{"formula": "LaPd5Sn2", "sg": "I4/mmm", "xc": "PBEsol", "remark": "doubtful: the cell and its end members may not have kept one structure", "energy of mixing from Pd3Sn and La3Sn in the Pm-3m structure [meV/atom]": -22.44}